Computed values

[Ta(C₂H₄O₂)(OH)₄]⁻ dissolved in water, distorted octahedral, singlet, ligand bound by 2 alcohol O; ligand, in any protonation state: ethylene glycol
functional: ωB97M-V/SMD//B3LYP-D4 with no outer waters
intrinsic atomic orbital partial charge on tantalum: 1.95 e
intrinsic atomic orbital charge on the ethylene glycol ligand: -0.96 e
average net charge per OH⁻ ligand from IAO population analysis: -0.50 e
net atomic charge of the most positive H from IAO population analysis: 0.398 e